Calculated properties

Al2BP3 [Imm2], (100) surface, 9.0 Å film
functional: HSE12s
valence band maximum below the vacuum level: 6.04 eV

ordered Sc2Hf1.5Zr1.5Co2 [P-1]
functional: WC
remark: doubtful: it includes the strain energy of another functional's geometry
E_f: -0.24 eV per atom

HfTiCu [I4mm], (110) surface, 10.7 Å film
functional: vdW-DF2
electron work function: 4.27 eV

ordered Sr0.5Ca0.5Ag [P4/mmm]
functional: HSE
calculated energy band gap: 0.00 eV